Calculated properties

[PBEsol] NiZnGa (Amm2, #38): volume = 14.6 Å^3/atom